When a vacancy of N in BN (F-43m) (net spin 1 μB at charge 0 and 0 μB at charge -1) is calculated with HISS + one-dimensional multiphonon theory with HSE06 coupling (remark: a lower electronic state was found; from an extrapolated curve; other routes probably dominate; such values missed their lab check badly, and real capture can be far faster), the hole capture cross section by direct multiphonon emission at 300 K for the defect in charge state -1 is 6.4e-24 cm².

When a Si atom (bonded to H and 3 N) of intact adsorbed SiH(NMe2)3 on hydroxylated monoclinic ZrO2(-111), with 4.5 bridging OH per nm² (coverage 0.75 per nm²) is calculated with PBEsol ΔSCF on r²SCAN+rVV10 geometries (remark: its lab check passed, but had no case like this; a bond of the surface opens), the Si 2p3/2 binding energy (referenced to the vacuum level of the adsorbate-free surface, calibrated to one measured line) is 106.33 eV.

When a F substitutional on As in zinc-blende BAs (charge q = 0, with off-site relaxation of F) is calculated with PBEsol (partly with r²SCAN force constants) + T-matrix (remark: not checked against measurements; from a small supercell, whose images affect the defect strongly), the lowest resonance frequency in phonon scattering from the phase shifts, including broad resonances is 3.4 THz.

We ran DFT (r2SCAN) on a H interstitial defect adjacent to a Cl substitutional on Se in 2H-WSe<sub>2</sub> (2H polytype, at the measured lattice, charge 0, Cs symmetry, local vibrational mode: the highest of 3, mainly a stretch of W-H) and found that its wave number within the harmonic approximation is 2369 cm^-1 and its harmonic vibrational frequency of the deuterated defect (H → D) is 1680 cm^-1.

We ran r²SCAN+rVV10 on O adsorbed on clean GaAs(110), coverage 2.2 nm⁻² (lateral cell area of 1.35 nm²) (remark: a rebuilt layer, which a real surface needn't reach; from a provisional projection) and found that its ⟨ICOHP⟩ of intact Ga–As back bonds, before modification, surface Ga sites taking up 2 added O is -5.40 eV and its bond-averaged ICOHP for intact back bonds from surface Ga with 2 added O to neighboring As, after modification is -4.79 eV.

When the reaction of WF<sub>6</sub> with CH<sub>3</sub>CH<sub>2</sub>OH to form W(CH<sub>3</sub>CH<sub>2</sub>O)F<sub>5</sub> and HF in the gas phase is calculated with ωB97M-V//ωB97X-D3(BJ), the Eckart transmission coefficient for the highest-energy transition state at 100 °C is 1.1, the Eckart transmission coefficient for the highest-energy transition state at 200 °C is 1.1, the Eckart transmission coefficient for the highest-energy transition state at 300 °C is 1 and the Eckart transmission coefficient for the highest-energy transition state at 400 °C is 1.

We ran rev-vdW-DF2 on an ordered monolayer of the phosphonic acid C11H26NO3P (R-PO(OH)2 → RPO3H* + ½ H2, R = 11-aminoundecyl) on bare Cu(100) (3.94 molecules per nm², 1 per cell) (remark: not checked against measurements) and found that its ΔE<sub>rxn</sub> per molecule (vs uncoated surface + gas, negative if favourable) is -2.55 eV, its reaction energy per unit area relative to the uncoated surface and gas-phase molecules (negative = favorable) is -10.0 eV/nm² and its work function Φ of the uncoated substrate is 4.84 eV.

When Zr (P6<sub>3</sub>/mmc) (shear plane (0001), shear direction [1-100], remaining stresses zero) is calculated with RPBE (remark: the same calculation in r2SCAN missed its lab check), the τ<sub>ideal</sub> (true shear stress, first peak) is 3.23 GPa.